Computed values

Q: What does DFT (r2SCAN) give for Li₂BiSbS₄ (space group No. 51) (2/2 superlattice)?
A: The enthalpy of formation is -0.8 eV per atom.

Q: What does r2SCAN+SOC give for SrZnF₄ (space group No. 123) (remark: doubtful: it includes the strain energy of another functional's geometry)?
A: The enthalpy of formation is -3.2 eV per atom.

Q: What does PET-OMat-S (machine-learned potential) give for NbCr₂RuN₂ (space group No. 99)?
A: The enthalpy of formation is -0.2 eV per atom.

Task: estimate the SevenNet-l3i5 (machine-learned potential) result for MgCdZn₂O₄ (space group No. 6) (1/1 superlattice).
Answer: enthalpy of formation -1.6 eV per atom

Task: estimate the rSCAN result for TaInS₂ (space group No. 187) (remark: doubtful: it includes the strain energy of another functional's geometry).
Answer: enthalpy of formation -1.0 eV per atom

Task: estimate the DFT (PBEsol) result for SrCd₂As₂ (space group No. 164) (remark: doubtful: it includes the strain energy of another functional's geometry).
Answer: enthalpy of formation -0.6 eV per atom

Task: estimate the r2SCAN+D4 result for an atomically thin sheet of ordered In₀.₅Ga₀.₅S (remark: doubtful: it includes the strain energy of another functional's geometry).
Answer: enthalpy of formation -0.7 eV per atom

Task: estimate the DFT (PBEsol) result for LiNbNCl (space group No. 187).
Answer: enthalpy of formation -1.0 eV per atom